## KMgHF2 (P4/mmm)
r2SCAN+rVV10 results
rigidity modulus: 46 GPa
E-modulus: 111 GPa

## Cu2In2TeS3 (C2)
r2SCAN with independent particles and HSE06's gap, where absorption reaches 1 per μm results
optical absorption edge taken at α = 1 μm⁻¹: 1.11 eV

## NaMg4V3O12 (I-42d)
hybrid DFT (HSE06) results
calculated minimum vertical gap between the valence and conduction bands: 5.03 eV

## chalcopyrite CdGeP2 (I-42d), bands: hse06, direction: fastest, kelvin: 600, field: 100, length: 50
ensemble Monte Carlo (on r2SCAN's valleys corrected by HSE06) results
transient electron drift velocity averaged over the initial 50 nm at 100 kV/cm and 600 K: 0.84 10⁷ cm/s
μ_e along the field (Monte Carlo, 600 K): 1300 cm²/Vs